Simulation summary

r2SCAN run on Ir₄Ta₃LiSb₄ (space group I-42m) finished: EFG V_zz (Li) = 0.018 ×10²¹ V/m², quadrupole asymmetry parameter for lithium = 0.00, unsigned quadrupole coupling constant (QCC) of Li = 0.018 MHz, highest Li NQR frequency = 0.009 MHz
r2SCAN run on SnCuY₃S₇ (space group P6₃) finished: EFG V_zz (Sn) = -3.27 ×10²¹ V/m², quadrupole asymmetry parameter for tin = 0.00
r2SCAN run on RbPO₃ (space group P2₁/c) finished: EFG V_zz (Rb) = 2.38 ×10²¹ V/m², quadrupole asymmetry parameter for rubidium = 0.35, unsigned quadrupole coupling constant (QCC) of Rb = 7.68 MHz, highest Rb NQR frequency = 3.92 MHz, EFG V_zz (P) = -8.13 ×10²¹ V/m², quadrupole asymmetry parameter for phosphorus = 0.59
r2SCAN+rVV10 run on HgKPS₄ (space group P2₁/m) finished: EFG V_zz (K) = 0.80 ×10²¹ V/m², quadrupole asymmetry parameter for potassium = 0.54, unsigned quadrupole coupling constant (QCC) of K = 1.17 MHz, highest K NQR frequency = 0.611 MHz, EFG V_zz (P) = -1.70 ×10²¹ V/m², quadrupole asymmetry parameter for phosphorus = 0.20